Computed values

According to PBEsol, F solute at an asymmetric Σ75 (3 -4 0)/(2 -11 10) boundary (θ = 52.2°) in BCC Mo (lowest-energy decoration found, 2.69 solute atoms per nm²) (remark: not checked against measurements; the solute changed the boundary's structure; a lower structure may exist) has a segregation energy from its most stable site in bulk Mo (negative if bound) (mean per solute atom) of -3.32 eV.